Q: What does GGA-PBEsol give for Zr2NTe (P63/mmc)?
A: The min. optical phonon freq. at Γ (imag. as negative) is 86.69 cm-1, the phonon resistivity ρph perpendicular to c at T = 300 K is 24.70 μΩ·cm, the ρc (phonon-limited, 300 K) is 18.91 μΩ·cm, the electron-phonon coupling constant λ is 0.434 and the mean free path le of conduction electrons at 300 K is 6.686 nm.